## substitutional O at the Ru site 0.2 Å below the Ru/Si-terminated (110) surface of CsCl-type RuSi, O moves off-site on relaxation
BEEF-vdW on rescaled rev-vdW-DF2 geometries results
remark: the same calculation in rev-vdW-DF2 missed its lab check on pure metals
substitution energy (O taken from gaseous H2O minus H2, Ru returned to solid Ru): 1.12 eV
segregation energy (from the like site 4.2 Å deep, negative if this site is favored): -2.78 eV

## single S dopant replacing a host atom 3.7 Å under the Rh(100) surface
BEEF-vdW on rescaled rev-vdW-DF2 geometries results
remark: the same calculation in rev-vdW-DF2 missed its lab check on pure metals
substitution energy (S taken from gaseous H2S minus H2, Rh returned to solid Rh): 1.23 eV

## P in place of one Co atom 0.2 Å below the Al/Co-terminated CoAl(110) surface, P relaxes off the site
RPBE on rescaled rev-vdW-DF2 geometries results
remark: the same calculation in rev-vdW-DF2 missed its lab check on pure metals
substitution energy (P taken from gaseous PH3 minus 3/2 H2, Co returned to ferromagnetic solid Co): 0.07 eV
segregation energy (from the like site 4.1 Å deep, negative if this site is favored): -2.38 eV

## one substitutional phosphorus atom on the molybdenum sublattice 4.6 Å beneath the Mo/Si-terminated (110) facet of tetragonal-phase MoSi2, P moves off-site on relaxation
RPBE on rescaled rev-vdW-DF2 geometries results
remark: the same calculation in rev-vdW-DF2 missed its lab check on pure metals
substitution energy (P taken from gaseous PH3 minus 3/2 H2, Mo returned to solid Mo): 4.72 eV

## substitutional Al at a top-layer Si site of the Si-terminated Mo3Si(110) surface
BEEF-vdW on rescaled rev-vdW-DF2 geometries results
remark: the same calculation in rev-vdW-DF2 missed its lab check on pure metals
substitution energy (Al taken from solid Al, Si returned to solid Si): 0.59 eV
segregation energy (from the like site 3.2 Å deep, negative if this site is favored): 0.35 eV

## W in place of one Al atom 4.3 Å below the Al/Rh-terminated RhAl(110) surface
r2SCAN+rVV10 on rescaled rev-vdW-DF2 geometries results
remark: the same calculation in rev-vdW-DF2 missed its lab check on pure metals
substitution energy (W taken from solid W, Al returned to solid Al): 3.62 eV

## one nickel atom incorporated in MnP-type RhSi at the rhodium lattice site 0.5 Å below the (011) surface terminated by silicon, lattice parameters b < a < c
BEEF-vdW on rescaled rev-vdW-DF2 geometries results
remark: the same calculation in rev-vdW-DF2 missed its lab check on pure metals
substitution energy (Ni taken from ferromagnetic solid Ni, Rh returned to solid Rh): 0.50 eV
segregation energy (from the like site 3.3 Å deep, negative if this site is favored): -0.13 eV

## Ga in place of one Ni atom 3.8 Å below the Ni-terminated δ-Ni2Si(100) surface, axes b < a < c, Ga relaxes off the site
rev-vdW-DF2 results
remark: this method missed its lab check on pure metals; the clean slab may be magnetic; a host atom moved far off its site
substitution energy (Ga taken from gaseous GaH3 minus 3/2 H2, Ni returned to ferromagnetic solid Ni): -0.34 eV

## I substituting for one Al atom in the first atomic layer of Al-terminated γ-TiAl(110), planes indexed using the cell with four atoms
rev-vdW-DF2 results
remark: this method missed its lab check on pure metals
substitution energy (I taken from gaseous HI minus ½ H2, Al returned to solid Al): -0.85 eV
segregation energy (from the like site 5.5 Å deep, negative if this site is favored): -3.01 eV

## Al-terminated Al3Ti(110) with one Ti atom 4.0 Å below the surface replaced by S, S moves off-site on relaxation
r2SCAN+rVV10 on rescaled rev-vdW-DF2 geometries results
remark: the same calculation in rev-vdW-DF2 missed its lab check on pure metals
substitution energy (S taken from gaseous H2S minus H2, Ti returned to solid Ti): 1.84 eV

## nitrogen incorporated at one Si lattice site 4.4 Å beneath the Si-terminated (111) surface of TiSi2 (C54), indexed with a < b < c, N off-site after relaxation
RPBE on rescaled rev-vdW-DF2 geometries results
remark: the same calculation in rev-vdW-DF2 missed its lab check on pure metals; the clean surface is partly reconstructed; metastable, as a structure with a displaced host atom lies lower
substitution energy (N taken from gaseous NH3 minus 3/2 H2, Si returned to solid Si): 2.86 eV

## O in place of one Pd atom 4.5 Å below the Pd(111) surface, O relaxes off the site
BEEF-vdW on rescaled rev-vdW-DF2 geometries results
remark: the same calculation in rev-vdW-DF2 missed its lab check on pure metals
substitution energy (O taken from gaseous H2O minus H2, Pd returned to solid Pd): 3.31 eV